With rev-vdW-DF2//r2SCAN+rVV10, we obtain for the removal of one surface atom as CuCl2(g) on initially bare Cu(111), after adsorbing 18.2 Cl per nm² (0.66 nm² cell) (remark: not checked against measurements; a rebuilt layer, which a real surface needn't reach; an upper bound; r2SCAN+rVV10's magnetism here may be an artefact) a lowest removal energy found among the sites, with any ligands supplied by the surface of 1.87 eV.